Relaxed structures from a DFT study of a Ge dangling bond (backed by two Ge and one O) near the interface of GeO2 on Ge(001)

They can include metastable forms and reference structures, such as a clean host or a free molecule. Learned potentials proposed many of the starting structures, and made any amorphous part.

A reaction's end (Ge124H8NO63, net moment 1 μB), relaxed in HSE06:
196
Lattice="11.3532 0 0 0 11.3532 0 0.4811 -0.3806 28.5721" pbc="T T T"
O 5.026 4.803 0.133
H 4.324 9.258 0.066
O 5.777 0.573 0.595
O 3.16 2.827 0.842
O 8.572 8.228 0.82
H 11.151 5.425 1.04
Ge 7.192 1.363 1.33
Ge 2.008 7.433 1.311
Ge 9.748 9.477 1.321
Ge 1.955 1.651 1.41
Ge 4.276 4.021 1.526
Ge 10.182 4.358 1.546
Ge 3.85 9.154 1.498
Ge 7.452 7.104 1.672
Ge 2.941 5.631 2.75
Ge 0.182 8.403 2.668
Ge 3.039 11.177 2.685
Ge 8.596 11.189 2.657
Ge 0.182 2.74 2.752
Ge 5.907 2.783 2.846
Ge 5.734 8.348 2.859
Ge 8.743 5.59 3.039
Ge 10.078 1.253 4.085
Ge 1.526 9.878 4.144
Ge 4.481 1.243 4.151
Ge 1.558 4.185 4.189
Ge 7.189 9.85 4.172
Ge 7.264 4.158 4.322
Ge 4.404 6.896 4.272
Ge 10.221 7.042 4.272
Ge 3.029 2.718 5.528
Ge 8.723 2.681 5.594
Ge 2.975 8.418 5.561
Ge 8.686 8.455 5.567
Ge 5.857 11.248 5.65
Ge 0.123 11.251 5.587
Ge 5.822 5.54 5.71
Ge 0.216 5.577 5.678
Ge 1.586 1.324 6.961
Ge 7.302 1.297 7.043
Ge 10.122 4.126 7.019
Ge 7.29 7.018 7.002
Ge 4.416 9.807 7.004
Ge 10.086 9.837 7.037
Ge 4.41 4.091 7.057
Ge 1.636 6.996 7.054
Ge 3.003 -0.1 8.38
Ge 0.201 2.723 8.428
Ge 5.87 2.705 8.443
Ge 8.696 5.575 8.393
Ge 0.185 8.406 8.422
Ge 5.864 8.412 8.426
Ge 8.7 -0.105 8.481
Ge 3.028 5.553 8.472
Ge 4.426 1.286 9.824
Ge 7.294 4.162 9.814
Ge 10.13 6.964 9.821
Ge 1.618 9.833 9.816
Ge 10.15 1.313 9.872
Ge 1.603 4.119 9.882
Ge 4.475 6.98 9.857
Ge 7.268 9.822 9.877
Ge 8.729 2.782 11.234
Ge 3.058 8.44 11.235
Ge 8.738 8.393 11.237
Ge 0.232 -0.124 11.262
Ge 5.818 -0.108 11.264
Ge 3.042 2.688 11.284
Ge 5.878 5.537 11.257
Ge 11.522 5.546 11.263
Ge 7.25 1.383 12.579
Ge 7.335 6.942 12.62
Ge 1.633 6.99 12.589
Ge 1.66 1.235 12.73
Ge 4.467 4.119 12.691
Ge 10.137 4.135 12.735
Ge 4.428 9.845 12.736
Ge 10.173 9.808 12.658
Ge 8.7 -0.027 13.897
Ge 3.032 5.602 14.025
Ge 5.935 8.39 13.995
Ge 0.253 2.676 14.098
Ge 5.874 2.706 14.137
Ge 8.69 5.574 14.128
Ge 0.27 8.36 14.067
Ge 3.023 -0.148 14.29
Ge 7.369 9.868 15.289
Ge 10.119 1.234 15.429
Ge 4.463 7.051 15.38
Ge 1.676 4.146 15.46
Ge 10.188 6.973 15.478
Ge 7.271 4.154 15.566
Ge 4.538 1.27 15.662
Ge 1.593 9.687 15.699
Ge 9.198 8.918 16.56
Ge 8.971 2.88 16.821
Ge 11.366 5.302 16.81
Ge 10.96 10.715 16.768
Ge 3.335 3.063 16.915
Ge 5.638 5.494 16.858
Ge 6.032 11.095 16.879
O 10.138 4.104 17.263
H 2.786 6.954 17.438
O 4.448 4.334 17.485
Ge 2.686 8.469 17.601
H 6.94 0.558 17.801
O 8.407 8.546 18.1
O 6.369 6.401 18.187
Ge 4.662 9.697 18.327
O 11.197 -0.037 18.427
O 8.549 2.166 18.396
O 2.443 2.542 18.352
N 0.678 5.935 18.369
H 1.03 5.18 18.948
H 11.296 6.401 18.893
O 1.867 8.727 19.156
O 3.983 11.087 19.201
O 6.699 3.855 19.562
O 5.458 8.729 19.582
Ge 6.285 7.211 19.735
Ge 8.988 8.609 19.735
Ge 8.223 3.024 19.878
O 10.582 7.901 19.864
Ge 10.674 -0.249 20.067
Ge 2.522 2.89 20.06
O 9.11 10.303 20.172
O 3.812 4.028 20.303
O 9.546 4.079 20.276
O 1.061 3.725 20.503
O 7.819 7.588 20.509
Ge 0.767 8.557 20.45
Ge 5.456 4.374 20.697
Ge 3.906 0.182 20.869
O 10.838 1.25 20.917
O 5.535 6.102 20.868
O 2.676 1.415 20.967
O 0.443 10.165 21.01
O 7.965 1.926 21.203
O 5.471 0.792 21.328
Ge 10.907 3.973 21.361
O 1.339 7.692 21.827
O 3.521 10.15 21.845
O 10.972 5.569 21.996
Ge 6.489 1.938 22.136
O 5.853 3.567 22.196
O 5.653 8.33 22.625
Ge 11.012 1.299 22.678
O 10.645 3.001 22.786
Ge 0.421 6.74 22.965
Ge 4.392 9.439 23.168
O 9.896 0.154 23.309
O 3.322 2.802 23.514
O 1.141 1.043 23.572
O 10.402 7.53 23.743
O 6.879 1.524 23.763
O 7.669 6.38 23.811
H 3.853 3.505 23.899
Ge 6.084 7.139 23.854
O 4.644 6.115 24.068
O 1.664 6.205 24.075
O 3.215 8.59 24.134
O 5 10.776 24.109
Ge 2.049 2.191 24.527
Ge 3.167 6.923 24.645
Ge 6.496 0.086 24.658
Ge 9.197 6.687 24.707
O 7.876 10.371 24.672
Ge 9.459 -0.247 24.959
O 1.045 3.523 24.997
O 10.045 5.221 25.155
O 6.017 8.229 25.228
O 10.473 9.83 25.558
H 9.426 0.962 25.869
O 2.801 1.379 25.874
Ge 11.247 4.292 26.028
O 8.703 7.617 26.111
O 6.331 0.657 26.299
O 3.074 6.763 26.382
O 1.686 10.135 26.529
Ge 7.062 8.015 26.59
O 10.38 2.995 26.83
Ge 11.487 9.441 26.898
O 11.763 7.728 26.957
Ge 2.632 0.13 27.056
O 0.837 5.117 27.253
O 6.368 6.609 27.337
Ge 1.697 6.642 27.477
O 6.872 9.463 27.539
O 4.158 10.773 27.524
Ge 5.895 10.935 27.586
O 8.126 4.358 27.677
Ge 9.349 3.222 28.235
O 1.767 0.732 28.448
O 10.778 9.922 28.424
Ge 6.948 5.4 28.461
O 8.59 1.662 28.55
